Calculated properties

DFT (r2SCAN) predicts that Mn2VSn (space group Fm-3m) has a Mn–Sn nearest-neighbor distance of 2.75 Å and a Mn–V nearest-neighbor distance of 2.75 Å.